Q: What does HSE06 give for monoclinic YbBr$_{3}$ (C2/m)?
A: The calculated band-gap energy is 2.48 eV.

Q: What does r2SCAN give for tetragonal SrPd$_{2}$P$_{2}$ (P4/mmm)?
A: The P–P nearest-neighbor distance is 2.30 Å, the NN Pd–P separation is 2.51 Å and the NN Sr–P separation is 3.19 Å.